Calculated properties

Within r2SCAN+rVV10, ZnBa<sub>2</sub>PN [P2<sub>1</sub>/m] is found to have a mean on site force constant (Ba) of 77 N/m, a mean on site force constant (Zn) of 133 N/m, a mean on site force constant (P) of 91 N/m and a mean on site force constant (N) of 114 N/m.